Computed values

r2SCAN predicts that the Er-Ni-Sn compound Er2Ni2Sn [P4/mbm] has a mean Bader charge (Er) of 1.47 e, a mean Bader charge (Ni) of -1.06 e and a mean Bader charge (Sn) of -0.82 e.
r2SCAN+U gives BaCo2(P2O7)2 [P-1] a calculated least direct gap of 1.61 eV.